ordered Al$_{0.75}$Ga$_{0.25}$P (No. 215) | DFT (LDA) | ΔE$_{mix}$ vs. F-43m AlP and F-43m GaP: 2.063 meV atom⁻¹